## MgCuP [F-43m]
DFT-r2SCAN results
atomic volume: 16.2 Å3/atom

## HfI₂ [Pmn2₁]
DFT-HSE06 results
calculated bandgap energy: 1.03 eV